DFT results

Compound, Symmetry, System, Functional, Calculated band gap Eg [eV]
molybdenum titanium niobium nitride MoTi3NbN5, I4mm, constrained to the HfTi3NbN5 lattice, DFT (r2SCAN), 0.0